Computed values

With HSE06, we obtain for Pb_Se point defect in suspended monolayer 2H-WSe2 (remark: not checked against measurements) a formation energy when neutral (from fcc Pb and solid Se) of 3.06 eV.
With HSE06, we obtain for NH2 substituting for S in freestanding monolayer 2H-WS2 (remark: not checked against measurements) a formation energy when neutral (from N2 gas, H2 gas and α-S) of 1.76 eV.
With r2SCAN+rVV10, we obtain for Ti_Mo+V_S defect complex in free-standing 2H-MoS2 single layer (remark: a lower bound, as the guest's own compounds aren't counted; not checked against measurements) a formation energy when neutral (Mo-rich, with Ti from hcp Ti) of 0.88 eV and a formation energy when neutral (S-rich, with Ti from hcp Ti) of -0.51 eV.
Calculations on In on Sn's site beside a vacancy of S in free-standing monolayer 1T-SnS2 with r2SCAN+rVV10 (remark: not checked against measurements) yield a formation energy when neutral (from solid In, α-Sn and α-S) of 1.48 eV.